MnSO4·5H2O in P-1 by r²SCAN+U+rVV10 → conduction-band density-of-states effective mass 0.31 m0, effective density of states for electrons at room temperature 4.4e+18 per cm³, energy difference from the first conduction band to the next with the same spin 1.41 eV, ΔE from CBM to opposite-spin CBM 0.23 eV, hole effective mass mp* 10 m0, mdh* 7.6 m0